formula, case, functional, remark, harmonic frequency [cm⁻¹], harmonic wavenumber after deuteration (H → D) [cm⁻¹]
"trimethylsilylated α-cristobalite SiO2(101) (2.4 OSiMe3/nm², 2.4 OH/nm²)", "band of the rock of CH3 bonded to Si (the highest in wavenumber of 3 such; one mode per cell) at the reacting site after the step O-H* + HfCl4 → O-HfCl3* + HCl, simulation cell of 1.6 nm²", r2SCAN+rVV10, such values missed their lab check in r2SCAN+rVV10; one of several forms of this termination; the product may have lower forms, 891, 736